{"formula": "cubic diindium trioxide", "case": "beryllium on the indium site (BeIn), charge 0, spin 1/2, on the In site with 6 O at a mean 2.19 Å, about C1 symmetry, nucleus: In with 6 O at 2.11 to 2.25 Å, 2.25 Å from the atom with the most spin", "xc": "PBEsol on HSE06 geometries", "remark": "a lower, rearranged state exists; the isotropic part lacks core polarization", "indium-115 isotropic HFC constant [MHz]": -65.2, "anisotropic ¹¹⁵In hyperfine interaction constant b (A∥ = a + 2b) [MHz]": -2.02}